Formula & Symmetry & System & Method & Result \\
\hline
CsTaWN$_4$ (cesium tantalum tungsten nitride) & I$\bar{4}$ & (112) surface plane & r2SCAN+rVV10 & surface energy per unit area 1.53 J/m^2 \\
ZnIn$_{11}$N$_{12}$ (zinc indium nitride) & P31m & - & r²SCAN & crystallographic density D$_x$ 6.77 g/cm³; ΔE vs. competing phases 59 meV per atom; cohesive energy 3.58 eV atom⁻¹; D(E$_F$) 0.21 per eV per atom \\
Na$_4$Al$_3$Ge$_3$O$_{13}$H sodalite & R3c & - & HSE & calculated minimum direct band gap 5.35 eV; calculated band-gap energy (incl. SOC) 5.34 eV \\
(11$\bar{2}$3)-oriented intermetallic Sc$_2$HfTaOs$_4$ surface & R$\bar{3}$m & - & r²SCAN & vacuum work function 3.84 eV \\